First-principles data

PET-OMat-S (machine-learned potential) run on Ta8Au (I4/mmm) (remark: without LO-TO splitting) finished: highest zone-center phonon = 170 cm⁻¹
PBEsol run on indium gallium aluminum antimonide InGa5Al2Sb8 (R3m) (remark: without LO-TO splitting) finished: highest zone-center phonon = 319 cm⁻¹
r²SCAN run on Al2Ga3N3As2 (R3m) (remark: without LO-TO splitting) finished: highest zone-center phonon = 715 cm⁻¹
PBEsol run on TiKF2Cl2 (P4/mmm) (remark: without LO-TO splitting) finished: highest zone-center phonon = 499 cm⁻¹
PBEsol run on hexagonal Al2SrO4 (P6322), on the lattice of BaAl2O4 (remark: without LO-TO splitting) finished: highest zone-center phonon = 954 cm⁻¹
PBEsol run on intermetallic BaGa (R-3m) (remark: without LO-TO splitting) finished: highest zone-center phonon = 213 cm⁻¹
r²SCAN run on intermetallic Ca3Zn2Ga (P4/mmm), -0.5% biaxial strain in the (100) plane (remark: without LO-TO splitting) finished: highest zone-center phonon = 181 cm⁻¹
LDA run on PdO2F (C2221) (remark: without LO-TO splitting) finished: highest zone-center phonon = 1060 cm⁻¹
r2SCAN+D3(BJ) run on zirconium telluride ZrTe2 (R-3m), -1% biaxial strain in the (0001) plane (remark: without LO-TO splitting) finished: highest zone-center phonon = 219 cm⁻¹
AM05 run on Sc2ZnIn (Fm-3m) (remark: without LO-TO splitting) finished: highest zone-center phonon = 218 cm⁻¹
CAM-B3LYP+SOC run on K2InCl5 (C2), on the lattice of K2InBr5 (remark: without LO-TO splitting) finished: highest zone-center phonon = 293 cm⁻¹
PET-MAD-S 1.6+D3(BJ) (machine-learned potential) run on Mg2PbSiSb4 (I-4) (remark: without LO-TO splitting) finished: highest zone-center phonon = 330 cm⁻¹
vdW-DF-cx run on intermetallic Ca2AuCu (Fm-3m) (remark: without LO-TO splitting) finished: highest zone-center phonon = 227 cm⁻¹
r2SCAN+D3(BJ) run on GeSeS (P2/m) (remark: without LO-TO splitting) finished: highest zone-center phonon = 360 cm⁻¹
PBEsol run on titanium oxide TiO (P-62m) (remark: without LO-TO splitting) finished: highest zone-center phonon = 590 cm⁻¹
HSE06 run on Zr2N2Se (P63/mmc), +1% biaxial strain in the (0001) plane (remark: without LO-TO splitting) finished: highest zone-center phonon = 676 cm⁻¹